DFT results

TiMo3CN3 (P3m1), +1.6% biaxial strain in the (0001) plane
functional: vdW-DF-cx
density of states within about 0.2 eV of the Fermi energy: 0.335 states/eV per atom
energy relative to the unstrained structure: 11.35 meV atom⁻¹
average in-plane stress (tensile positive): 10.91 GPa

α-SnO, (100) biaxial strain, ε = -1.6%
functional: DFT (LDA)
density of states within about 0.2 eV of the Fermi energy: 0.038 states/eV per atom
energy relative to the unstrained structure: 1.283 meV atom⁻¹
average in-plane stress (tensile positive): -0.725 GPa

monoclinic IrCoNi<sub>2</sub>Si<sub>4</sub> (Pm, no. 6), (001) biaxial strain, ε = +2.4%
functional: SCAN
density of states within about 0.2 eV of the Fermi energy: 0.316 states/eV per atom

monoclinic WMo<sub>7</sub> (P2/m, no. 10), (100) biaxial strain, ε = -2.4%
functional: DFT (LDA)
density of states within about 0.2 eV of the Fermi energy: 0.638 states/eV per atom
average in-plane stress (tensile positive): -10.99 GPa

orthorhombic AlBNAs (Pmm2, no. 25), in the AlBNP lattice
functional: DFT (PBEsol)
density of states within about 0.2 eV of the Fermi energy: 0.176 states/eV per atom
mean carrier speed at the Fermi energy: 8.723 10⁵ m/s

tetragonal Cr<sub>2</sub>Ga (I4/mmm, no. 139)
functional: DFT (r2SCAN)
density of states within about 0.2 eV of the Fermi energy: 0.772 states/eV per atom
mean carrier speed at the Fermi energy: 3.061 10⁵ m/s

cubic ZrN (Fm-3m, no. 225), in the InN lattice
functional: DFT (r2SCAN)
density of states within about 0.2 eV of the Fermi energy: 0.343 states/eV per atom
mean carrier speed at the Fermi energy: 10.04 10⁵ m/s

cubic VC, under 6 GPa pressure
functional: DFT (PBE)
density of states within about 0.2 eV of the Fermi energy: 0.549 states/eV per atom
mean carrier speed at the Fermi energy: 4.765 10⁵ m/s